short-circuited Pt(111)/Hf0.5Zr0.5O2(111)/Pt(111) capacitor with the film in the ferroelectric Pca2_1 phase, 6 cation planes thick, ordered alloy, fcc Pt strained to fit the film, abrupt single-domain model, polarization counted from cubic fluorite, with 1 O added for each outermost cation at its top interface, polarized toward the top interface, at the interface that the polarization points away from; r2SCAN+rVV10 (remark: not checked against measurements; an electrode reconstructed); number of contacts per unit area between film Zr and electrode Pt atoms 8.8 per nm²; shortest contact distance between film Zr and electrode Pt atoms 3.11 Å; ⟨d⟩ of Zr(film)–Pt(electrode) contacts 3.33 Å